Calculated properties

crystal  symmetry  system  theory  result
La6SbBi5  C2/m  -  MACE-MPA-0 (machine-learned potential)  arithmetic mean of the Voigt and Reuss shear moduli 30.60 GPa; Young's modulus (Voigt–Reuss–Hill average) 75.69 GPa; ν (Hill average) 0.237; longitudinal wave velocity of the polycrystalline aggregate 3.438 km s⁻¹; polycrystalline transverse sound velocity 2.019 km s⁻¹; elastic Debye temperature θ_D 200.2 K
FeMnNbHf  F-43m  -  PET-OMat-S (machine-learned potential)  arithmetic mean of the Voigt and Reuss shear moduli 80.38 GPa; Young's modulus (Voigt–Reuss–Hill average) 211.2 GPa; single-crystal elastic constant C11 358.2 GPa; single-crystal elastic constant C12 103.9 GPa; single-crystal elastic constant C44 58.62 GPa; ν (Hill average) 0.314
ZnCdK2F6  Fm-3m  cell parameters taken from Rb2CdZnF6  DFT-PBEsol  arithmetic mean of the Voigt and Reuss shear moduli 24.20 GPa; Young's modulus (Voigt–Reuss–Hill average) 64.35 GPa; single-crystal elastic constant C11 114.0 GPa; single-crystal elastic constant C12 37.36 GPa; single-crystal elastic constant C44 17.62 GPa
GaAlTe2  P-6m2  -  PET-OMAD-S+D3(BJ) (machine-learned potential)  arithmetic mean of the Voigt and Reuss shear moduli 17.96 GPa; Young's modulus (Voigt–Reuss–Hill average) 46.14 GPa; single-crystal elastic constant C11 76.81 GPa; single-crystal elastic constant C12 24.59 GPa; single-crystal elastic constant C13 16.78 GPa; single-crystal elastic constant C33 56.61 GPa
HgPtVLi  F-43m  cell parameters taken from LiVPtZn  optB88-vdW  arithmetic mean of the Voigt and Reuss shear moduli 39.79 GPa; Young's modulus (Voigt–Reuss–Hill average) 113.2 GPa; single-crystal elastic constant C11 259.9 GPa; single-crystal elastic constant C12 237.2 GPa; single-crystal elastic constant C44 85.63 GPa
stannite ZnAg2GeS4  -  -  PET-OMAD-S (machine-learned potential)  arithmetic mean of the Voigt and Reuss shear moduli 22.35 GPa; Young's modulus (Voigt–Reuss–Hill average) 60.38 GPa; single-crystal elastic constant C11 80.90 GPa; single-crystal elastic constant C12 56.74 GPa; single-crystal elastic constant C13 59.49 GPa; single-crystal elastic constant C33 98.15 GPa
Al2MgSe4  Ama2  -  MACE-MPA-0 (machine-learned potential)  arithmetic mean of the Voigt and Reuss shear moduli 19.60 GPa; Young's modulus (Voigt–Reuss–Hill average) 49.67 GPa; highest zone-center phonon frequency of the computed cell 386.6 cm⁻¹; total energy with respect to the I-4-ordered phase 39.55 meV atom⁻¹; ν (Hill average) 0.267; longitudinal wave velocity of the polycrystalline aggregate 4.157 km s⁻¹
Cu5Mo  P-62m  cell parameters taken from MoPd5  SevenNet-l3i5 (machine-learned potential)  arithmetic mean of the Voigt and Reuss shear moduli 11.93 GPa; Young's modulus (Voigt–Reuss–Hill average) 33.20 GPa; single-crystal elastic constant C11 84.00 GPa; single-crystal elastic constant C12 53.12 GPa; single-crystal elastic constant C13 29.09 GPa; single-crystal elastic constant C33 73.61 GPa
V2Pt3  Cmcm  -  PET-OMat-S (machine-learned potential)  arithmetic mean of the Voigt and Reuss shear moduli 103.0 GPa; Young's modulus (Voigt–Reuss–Hill average) 265.3 GPa; ν (Hill average) 0.288; longitudinal wave velocity of the polycrystalline aggregate 4.711 km s⁻¹; polycrystalline transverse sound velocity 2.571 km s⁻¹; elastic Debye temperature θ_D 348.9 K
CdBa2O3  I4/mmm  cell parameters taken from Sr2CdO3  vdW-DF-C09  arithmetic mean of the Voigt and Reuss shear moduli 28.70 GPa; Young's modulus (Voigt–Reuss–Hill average) 81.29 GPa; single-crystal elastic constant C11 204.6 GPa; single-crystal elastic constant C12 159.7 GPa; single-crystal elastic constant C13 102.0 GPa
Pt2PdSrO6  Cmmm  -  MACE-MPA-0 (machine-learned potential)  arithmetic mean of the Voigt and Reuss shear moduli 55.99 GPa; Young's modulus (Voigt–Reuss–Hill average) 149.4 GPa; ν (Hill average) 0.334; longitudinal wave velocity of the polycrystalline aggregate 5.030 km s⁻¹; polycrystalline transverse sound velocity 2.510 km s⁻¹; elastic Debye temperature θ_D 359.3 K
BiSF  P4/nmm  -  PET-OMAD-S+D3(BJ) (machine-learned potential)  arithmetic mean of the Voigt and Reuss shear moduli 40.02 GPa; Young's modulus (Voigt–Reuss–Hill average) 106.7 GPa; single-crystal elastic constant C11 154.7 GPa; single-crystal elastic constant C12 83.74 GPa; single-crystal elastic constant C13 78.03 GPa; single-crystal elastic constant C33 171.1 GPa